DFT results

We ran r2SCAN on BaCaCuO3 in C2/m and found that its rms vibrational amplitude of barium along a single axis at T = 0 K is 0.035 angstrom, its rms vibrational amplitude of calcium along a single axis at T = 0 K is 0.048 angstrom, its rms vibrational amplitude of copper along a single axis at T = 0 K is 0.039 angstrom and its rms vibrational amplitude of oxygen along a single axis at T = 0 K is 0.060 angstrom.
We ran r2SCAN on monoclinic La₂Mo₃O₁₂ in C2/c and found that its rms displacement u_rms of La along [100] at T = 298 K is 0.082 angstrom, its b-axis RMS displacement of La at 298 K is 0.085 angstrom, its 298 K rms displacement ⟨u_c²⟩^(1/2) of lanthanum atoms is 0.085 angstrom, its rms displacement u_rms of Mo along [100] at T = 298 K is 0.088 angstrom, its b-axis RMS displacement of Mo at 298 K is 0.107 angstrom and its 298 K rms displacement ⟨u_c²⟩^(1/2) of molybdenum atoms is 0.084 angstrom.